Simulation summary

Compound & Symmetry & Theory & Remark & Formation energy referenced to the P$\bar{1}$ phases of TlHSe and TlHTe [meV atom⁻¹] \\
\hline
Tl4H4Te3Se & P1 & r²SCAN+D3(BJ) & doubtful: the cell and its end members may not have kept one structure & 3.527 \\